revPBE0 run on Tl3SO3F3 [R3] finished: theoretical direct gap E_g,dir = 3.936 eV, median optical transition energy = 8.655 eV
DFT-LDA run on NaHSe [C2/m] (remark: doubtful: it relaxed to a cell whose proportions differ from the given one's by over 8%) finished: direction-averaged hole mass m_h (harmonic mean) = 0.859 m₀, median optical transition energy = 5.984 eV, E − E(P4/nmm) = 45.65 meV atom⁻¹
HSE06 hybrid DFT run on KMgBiI6 [P312] finished: theoretical electronic band gap = 3.6 eV
revPBE0 run on B3 magnesium telluride, [111] axis strained uniaxially by -3% finished: onset of the high-absorption region (α ≥ 10/μm) = 4.945 eV, reflectance at 589 nm = 14.73 %, real part of the complex refractive index at 589 nm = 2.245, extinction coefficient at 589 nm = 0.000, real part of the complex refractive index at 193 nm = 2.259, extinction coefficient at 193 nm = 2.586
r2SCAN meta-GGA run on Zr3Ga3Al2 [#47], +1.5% isotropic strain within the (100) plane finished: V/N = 18 Å³ per atom
SevenNet-l3i5 (machine-learned potential) run on Ta2Ni2Au [#127] finished: V/N = 15 Å³ per atom
r2SCAN meta-GGA run on SrRuO3 [P63mc], at 15 GPa finished: unit cell dimension a = 5.264 angstrom, cell parameter along the c axis = 4.899 angstrom, calculated density = 6.688 g/cc, mean nearest-neighbor separation = 2.096 angstrom, shortest bond length from Ru to its first coordination sphere = 1.961 angstrom, longest Ru bond length in the first coordination shell = 1.971 angstrom [measured: SrRuO3 (orthorhombic, Pnma) at ambient pressure: density = 6.484 g/cm³]
HSE06 hybrid DFT run on BaLaPt4 [F-43m] finished: theoretical electronic band gap = 0.0 eV
MS-PBEl run on NbPd [#129] finished: ΔH_f = -0.3 eV atom⁻¹
r2SCAN meta-GGA run on palmierite-type Ba3Nb2O8, (0001) plane strained biaxially by +1%, remaining dimensions unchanged (remark: doubtful) finished: direction-averaged hole mass m_h (harmonic mean) = 2.326 m₀
SCAN run on Au2Ag3 [#10] (remark: doubtful: it includes the strain energy of another functional's geometry) finished: E − E(R-3m) = -11.15 meV atom⁻¹
r2SCAN meta-GGA run on MgY2Se4 [#82], lattice parameters set to MgIn2Se4 values finished: C11 = 43.82 GPa, C12 = 42.55 GPa, C13 = 40.86 GPa, C33 = 38.89 GPa, C44 = 11.64 GPa